Within r2SCAN+rVV10, the reaction P=O + HCl → P(Cl)-OH of one molecule with one P=O bond in borophosphosilicate glass with three B and two P to 14 Si (modelled as Si28B6P4O75) (at one 1.46 Å bond picked as typical, with the attacked P bonded to 4 O, and the double bond's O to 1 P, in the product) (remark: the glass is a bond-switching model; the molecule splits at another bond first) is found to have a d(P_attacked–O_double bond) of 1.65 Å, a P–Cl_mol distance at the attacked P of 2.10 Å, a separation between the incoming molecule's Cl and the transferred H of 2.58 Å and a r(O···H), double-bond O to transferred H of 0.97 Å.